DFT results

1. BaMgSb in I4/mmm: r²SCAN (remark: without LO-TO splitting) highest phonon wavenumber at q = 0 (without LO–TO splitting) 213 1/cm
2. SrZn4Si3 in P4/mmm: GGA-PBEsol volume 17.7 Å³ per atom
3. MoPtRuTa in Pmmm: PET-OMAD-S (machine-learned potential) K_0 287 GPa
4. Bi4GeMg2Si in I-4, on the lattice of Mg2SiGeSb4: B1WC calculated E_g 0.15 eV
5. HfTi2Zn3 in P4/mmm: GGA-PBEsol K_0 127 GPa
6. CGe3Si2Sn2 in Amm2, -4.5% uniaxial strain along [001]: GGA-PBEsol E(ε) − E(0) 8.903 meV per atom, uniaxial stress (+ tensile, − compressive) -2.840 GPa
7. rutile SnO2 in P42/mnm: r²SCAN theoretical density 6.868 g/cc, mean nearest-neighbour (NN) spacing 2.062 Å, Sn–neighbour distance averaged over the 6 closest atoms 2.067 Å [experimental value: density 6950 kg/m³, or 6.95 g/cm³ (tetragonal, 293 K)]
8. Ba4BrHN2 in R-3m, +1.5% biaxial strain in the (0001) plane: HSE calculated E_g 1.99 eV
9. AlGaSb2 in Pmm2: PET-OMAD-S (machine-learned potential) volume 28.8 Å³ per atom
10. P2TaV in P-3m1: WC near-Fermi-level density of states (DOS, window half-width ≈ 0.2 eV) 0.546 states/eV per atom, mean Fermi speed 2.735 10⁵ m/s
11. CaAg2GeS4 in I222, +1.5% uniaxial strain along [100], other dimensions held: SevenNet-0 (machine-learned potential) (remark: without LO-TO splitting) highest phonon wavenumber at q = 0 (without LO–TO splitting) 348 1/cm
12. AlNaS2 in R-3m: GGA-PBEsol electron effective mass 0.41 mₑ
13. Br6CdInV in P312, on the lattice of InMnVBr6: DFT-LDA magnetization M 0.22 Bohr magnetons per atom
14. Br3CsLi2 in P-4m2: MS0 calculated E_g 5.64 eV
15. RbKZnO2 in I4mm: GGA-PBEsol c13 23.50 GPa, c33 80.53 GPa, c44 9.16 GPa, Voigt-Reuss-Hill Poisson ratio ν_VRH 0.311, longitudinal acoustic velocity (polycrystalline average) 3.724 km/s, transverse wave speed c_T in a polycrystalline solid 1.951 km/s
16. HfNbSi in Ima2: HSE (remark: doubtful: it includes the strain energy of another functional's geometry) ΔE_f -0.75 eV atom⁻¹